Formula & Space group & Case & Theory & Remark & Result & observed \\
\hline
Gd2ZnO4 & C2/m & neutral Zn vacancy, 28-atom cell, from the pure elements & PBEsol & - & defect formation energy 4.63 eV & - \\
HfCrS2Te2 & P2/m & sheet, 1 layer & PBEsol & - & work function 5.31 eV & - \\
stannite-type Ag$_{2}$S$_{4}$SnZn & - & W$_{Sn}$, 1 of 4 replaced & PET-OMat-S (machine-learned potential) & - & substitution energy 1.06 eV & - \\
HfTaSe2Te2 & P2/m & sheet, 3 layers & r²SCAN+D3(BJ) & - & cleavage energy 0.43 J/m2 & - \\
magnesium nickel silicide (MgNi$_{2}$Si$_{2}$) & No. 139 & In$_{Si}$, 1 of 10 replaced & HSEsol & - & density of states within about 0.4 eV of the Fermi level 0.374 states/eV per atom & - \\
calcium scandium tantalum oxide (Ca$_{2}$ScTaO$_{6}$) & No. 225 & - & G0W0+BSE & - & refractive index at 589 nm with excitons 2.177 & - \\
LaRhAl5 & P4/mmm & Zn substituting for Al (3-fold site), 1 in 20 & r²SCAN+SOC & - & density of states within about 0.4 eV of the Fermi level 0.278 states/eV per atom & - \\
NOP & No. 9 & S$_{O}$, 1 of 12 replaced & r²SCAN & - & substitution energy 3.75 eV & - \\
trigonal F$_{6}$GeK$_{2}$ & - & neutral O$_{i}$, 27-atom supercell, referenced to the pure elements & LAK & doubtful: it includes the strain energy of another functional's geometry & defect formation energy 2.60 eV & - \\
SnGe4S2Se3 & R3m & - & r²SCAN-L & doubtful: the gap is so narrow that the bands may be inverted & mean electron mass 0.16 m_e & - \\
AsIn$_{2}$Sb & No. 122 & - & r²SCAN & - & volume 31.7 Å³/atom & - \\
intermetallic WRh$_{3}$ & No. 194 & As$_{Rh}$, 1 of 18 replaced & BLYP & - & density of states within about 0.4 eV of the Fermi level 0.805 states/eV per atom & - \\
intermetallic Hf$_{3}$Co$_{2}$Cu & No. 123 & (110) facet, 8.9 Å thin film & r²SCAN & - & work function 3.93 eV & - \\
cubic Cl$_{3}$MnRb & - & - & HSE06 & - & calculated widest gap near the Fermi level 5.578 eV; calculated gap between filled and empty levels 5.578 eV; largest spin moment on one atom 4.528 μB & Cl3MnRb (phase not stated): ordered moment 4.2 μB (for Mn, 4.2 K, from (102) magnetic line, neutron diffraction) \\
intermetallic Ag$_{8}$In$_{3}$ & No. 12 & (110) facet, 7.4 Å thin film & HSE06 & - & calculated band gap 0.00 eV & - \\
Ba2SiSSe3 & P21/m & - & HSE06 & - & calculated widest gap near the Fermi level 3.365 eV; calculated gap between filled and empty levels 3.365 eV & - \\